r2SCAN meta-GGA gives the (110) surface of CdZnO2 [Pmc21] a surface energy of 0.92 J/m².
r²SCAN+rVV10 gives the (010) facet of monoclinic NiRhBi₄ [#14] (without spin polarization) a surface energy of 0.93 J/m².